DFT results

| Formula | Space group | Case | Theory | Remark | Change in the relaxed work of separation per Co atom (its segregation energy from the crystal to the new surface, negative if it embrittles) [eV] | Relative change in the relaxed work of separation (from the pure crystal's) [%] |
|---|---|---|---|---|---|---|
| ruthenium | P63/mmc, no. 194 | brittle cleavage along a (0001) sheet of Co solutes occupying Ru lattice sites, Co coverage 7.9 atoms nm⁻² or 1 per 2 primitive 1×1 cells, no net cell charge, cleavage through a 2.13 Å interlayer gap | r²SCAN | this method missed its lab check | -0.37 | -8.1 |